DFT results

r2SCAN run on Ta8B11 (Cmcm) finished: magnetization M = 0.0 μB per atom
r2SCAN+rVV10 run on BaAu2SiSe4 (I222) finished: magnetization M = 0.0 μB per atom
r2SCAN run on ThRh2Ge2 (I4/mmm) finished: magnetization M = 0.0 μB per atom
r2SCAN run on CsCl-type ZrRh finished: magnetization M = 0.0 μB per atom
r2SCAN run on Ta4GaC2 (Cmcm) finished: magnetization M = 0.0 μB per atom
r2SCAN run on Sc3Ga5O12 (P-1) finished: magnetization M = 0.0 μB per atom
r2SCAN+rVV10 run on Y5Pt3 (P63/mcm) finished: magnetization M = 0.0 μB per atom
r2SCAN run on NdCr2Ge2N (P4/mmm) (remark: 4f moments left out) finished: magnetization M = 0.0 μB per atom